AuNi$_{2}$Pd$_{9}$ in P4/mmm, at 9 gigapascals
functional: DFT (LDA)
calculated band gap: 0.00 eV